compound  space group  case  method  remark  result  experiment
hexagonal ZrNi3Ge2  #194  neutral vacancy on the Zr sublattice (VZr), 36-atom supercell, referenced to the pure elements  HSE  doubtful: it includes the strain energy of another functional's geometry  ΔEf 3.68 eV  -
tetragonal IrPt11Ag4  #123  mid pair  r²SCAN  -  cell length a 7.939 Å; unit-cell parameter c 7.895 Å; closest separation of the Ir atom pair 3.947 Å  -
orthorhombic BeBr2  #72  Se on the Br site (SeBr), doped with 5% selenium  r²SCAN+rVV10  -  total spin magnetic moment of the cell 1 μB; largest local magnetic moment (spin contribution) 0.517 μB  -
tetragonal GeSe2  #122  -  B1WC  -  calculated widest DOS gap near the Fermi level EF 2.433 eV; calculated energy gap between occupied and unoccupied states 2.433 eV  GeSe2 (amorphous): optical gap 2.1 eV (298 K)